Calculations on Au on Ga's site in wurtzite GaN (P63mc) (net spin 2 μB at charge 0 and 1 μB at charge -1) with HSE06 + one-dimensional multiphonon theory (remark: from an extrapolated curve; other routes probably dominate; such values missed their lab check badly, and real capture can be far faster) yield a hole-capture cross section of the -1 charge state at 150 K, direct multiphonon process of 6.7e-20 cm², a hole-capture cross section of the -1 charge state at 450 K, direct multiphonon process of 6.1e-19 cm², a direct multiphonon hole capture coefficient at 300 K for the defect in charge state -1 of 1.7e-12 cm³/s and an Ea(σp) near 300 K, q = -1 before capture of 0.06 eV. Calculations on a nitrogen interstitial in InGaZnO4 (IGZO) (#10) (ordered cation arrangement, net magnetization 2 μB (q = +1), 1 μB (q = 0), local-minimum rather than ground-state structure for q = +1) with HSE06 + one-dimensional multiphonon theory (remark: one charge is never the lowest (negative U); other routes probably dominate; such values missed their lab check badly, and real capture can be far faster) yield a hole-capture cross section of the 0 charge state at 150 K, direct multiphonon process of 6.4e-19 cm², a hole-capture cross section of the 0 charge state at 450 K, direct multiphonon process of 1.1e-18 cm², a direct multiphonon hole capture coefficient at 300 K for the defect in charge state 0 of 7e-12 cm³/s and an Ea(σp) near 300 K, q = 0 before capture of 0.02 eV.